{"formula": "NbLi", "sg": "Pm3̄m", "xc": "RPBE", "DOS within ~0.2 eV of E_F [states/eV per atom]": 0.636, "average band velocity magnitude at E_F [10⁵ m/s]": 4.911}
{"formula": "WNbCN", "sg": "R3m", "xc": "vdW-DF", "DOS within ~0.2 eV of E_F [states/eV per atom]": 0.376, "average band velocity magnitude at E_F [10⁵ m/s]": 5.704}
{"formula": "HfSnSe₄", "sg": "P4̄m2", "xc": "PBE", "DOS within ~0.2 eV of E_F [states/eV per atom]": 0.221}
{"formula": "SrCoCO2", "sg": "P4/mmm", "xc": "PBEsol", "DOS within ~0.2 eV of E_F [states/eV per atom]": 0.659, "spin polarisation near the Fermi level [%]": -45.36, "maximum spin magnetic moment on a single atom [μB]": 0.699}
{"formula": "ZrCo2Sn", "sg": "Fm-3m", "case": "on the lattice of TiCo2Sn", "xc": "r2SCAN", "DOS within ~0.2 eV of E_F [states/eV per atom]": 0.186, "average band velocity magnitude at E_F [10⁵ m/s]": 5.197, "spin polarisation near the Fermi level [%]": 99.88, "isotropic shear modulus μ (Hill approximation) [GPa]": 117.4, "VRH-averaged elastic modulus E [GPa]": 304.3, "single-crystal elastic constant C11 [GPa]": 371.2}
{"formula": "V2CN", "sg": "R-3m", "xc": "PBE", "DOS within ~0.2 eV of E_F [states/eV per atom]": 0.561, "average band velocity magnitude at E_F [10⁵ m/s]": 3.696}
{"formula": "MgNb₂", "sg": "P6₃/mmc", "xc": "PBE", "DOS within ~0.2 eV of E_F [states/eV per atom]": 0.729}
{"formula": "Zr₂V₂WRe", "sg": "C2/m", "case": "+4.5% [010]/[100] shear strain", "xc": "PW91", "DOS within ~0.2 eV of E_F [states/eV per atom]": 0.795}
{"formula": "Ta2TiC3", "sg": "P-3m1", "xc": "r2SCAN", "DOS within ~0.2 eV of E_F [states/eV per atom]": 0.295}
{"formula": "MoSiC₂", "sg": "P6₃mc", "xc": "PBEsol", "DOS within ~0.2 eV of E_F [states/eV per atom]": 0.350}
{"formula": "In3NPAs", "sg": "P3m1", "case": "+1.5% uniaxial strain along [0001]", "xc": "LAK", "DOS within ~0.2 eV of E_F [states/eV per atom]": 0.106}
{"formula": "WMo₂", "sg": "Fmmm", "xc": "r2SCAN", "DOS within ~0.2 eV of E_F [states/eV per atom]": 0.492, "average band velocity magnitude at E_F [10⁵ m/s]": 7.947}
{"formula": "Cu₂ZrPd", "sg": "P4/mmm", "xc": "LDA", "DOS within ~0.2 eV of E_F [states/eV per atom]": 0.777, "average band velocity magnitude at E_F [10⁵ m/s]": 3.632}
{"formula": "CuNiCl₄", "sg": "Cmmm", "case": "using the CuFeCl₄ cell parameters", "xc": "AM05", "remark": "doubtful: it relaxed to a cell whose proportions differ from the given one's by over 8%", "DOS within ~0.2 eV of E_F [states/eV per atom]": 0.748, "spin polarisation near the Fermi level [%]": 42.87, "maximum spin magnetic moment on a single atom [μB]": 0.916}
{"formula": "TaVS₅", "sg": "I4mm", "case": "under 4 GPa pressure", "xc": "rSCAN", "DOS within ~0.2 eV of E_F [states/eV per atom]": 0.491}
{"formula": "rock-salt lanthanum phosphide", "xc": "AM05", "remark": "doubtful", "DOS within ~0.2 eV of E_F [states/eV per atom]": 0.108}
{"formula": "hexagonal molybdenum phosphide", "xc": "LAK", "DOS within ~0.2 eV of E_F [states/eV per atom]": 0.370, "average band velocity magnitude at E_F [10⁵ m/s]": 6.338}
{"formula": "SrCaHg₄Bi₄", "sg": "P2/m", "xc": "r2SCAN", "remark": "doubtful", "DOS within ~0.2 eV of E_F [states/eV per atom]": 0.333}
{"formula": "In₂Al₅", "sg": "R3̄m", "case": "uniaxial [112̄0] strain of -1.2%", "xc": "PBE", "DOS within ~0.2 eV of E_F [states/eV per atom]": 0.428, "E_strain [meV/atom]": -0.311, "tension-positive uniaxial stress [GPa]": 0.099}
{"formula": "HfRu2N3", "sg": "P-3m1", "xc": "TPSS", "DOS within ~0.2 eV of E_F [states/eV per atom]": 0.631}
{"formula": "PtGe₂ (platinum digermanide)", "sg": "Pnnm", "case": "biaxially strained by +1% in the (001) plane", "xc": "PBEsol", "DOS within ~0.2 eV of E_F [states/eV per atom]": 0.370, "E_strain [meV/atom]": 2.500, "average of the two in-plane principal stresses (tension taken as positive) [GPa]": 2.645}
{"formula": "HfTi2", "sg": "C2/m", "case": "+2.4% uniaxial strain along [001]", "xc": "PBE", "DOS within ~0.2 eV of E_F [states/eV per atom]": 1.110, "E_strain [meV/atom]": 3.830, "tension-positive uniaxial stress [GPa]": 2.694}
{"formula": "hexagonal close-packed palladium", "xc": "PBE", "DOS within ~0.2 eV of E_F [states/eV per atom]": 2.425, "average band velocity magnitude at E_F [10⁵ m/s]": 2.168}
{"formula": "Ag₃Ni₂In", "sg": "P6̄m2", "case": "biaxially strained by +2% in the (0001) plane", "xc": "PBEsol", "DOS within ~0.2 eV of E_F [states/eV per atom]": 0.608, "average of the two in-plane principal stresses (tension taken as positive) [GPa]": 3.299}
{"formula": "TaSe2", "case": "sheet, +1.2% biaxial strain in its plane", "xc": "r2SCAN", "DOS within ~0.2 eV of E_F [states/eV per atom]": 0.789, "E_strain [meV/atom]": 3.735, "average in-plane stress (tensile positive) [N/m]": 1.638}
{"formula": "RhCu", "sg": "Pmma", "case": "uniaxial [010] strain of +1.2%", "xc": "PBE", "DOS within ~0.2 eV of E_F [states/eV per atom]": 1.249, "average band velocity magnitude at E_F [10⁵ m/s]": 2.611, "spin polarisation near the Fermi level [%]": -15.66, "maximum spin magnetic moment on a single atom [μB]": 0.679}
{"formula": "Pt₃Ni₃Ge₂Si", "sg": "Pm", "case": "biaxially strained by -4.5% in the (001) plane", "xc": "PBEsol", "DOS within ~0.2 eV of E_F [states/eV per atom]": 0.256, "E_strain [meV/atom]": 42.21, "average of the two in-plane principal stresses (tension taken as positive) [GPa]": -11.88}
{"formula": "GeSi₃C₃Sn", "sg": "P3m1", "case": "under 12 GPa pressure", "xc": "LDA", "DOS within ~0.2 eV of E_F [states/eV per atom]": 0.176}
{"formula": "B2 PdCu", "xc": "r2SCAN", "remark": "doubtful: the average over energy may be far from the value at the Fermi level itself, and can even change the other way", "DOS within ~0.2 eV of E_F [states/eV per atom]": 0.851}
{"formula": "VSnS₄", "sg": "P3̄m1", "case": "uniaxial [11̄00] strain of +1%", "xc": "optB88-vdW", "DOS within ~0.2 eV of E_F [states/eV per atom]": 0.343, "spin polarisation near the Fermi level [%]": 88.87, "maximum spin magnetic moment on a single atom [μB]": 1.217}
{"formula": "VAlB₄", "sg": "Pmmm", "xc": "PBE", "DOS within ~0.2 eV of E_F [states/eV per atom]": 0.323, "isotropic shear modulus μ (Hill approximation) [GPa]": 170.5, "VRH-averaged elastic modulus E [GPa]": 413.2}
{"formula": "Ti₃VWC₅", "sg": "R3m", "case": "+3% [0001]/[11̄00] shear strain", "xc": "PBE", "DOS within ~0.2 eV of E_F [states/eV per atom]": 0.401, "E_strain [meV/atom]": 5.888, "τ [GPa]": 6.266}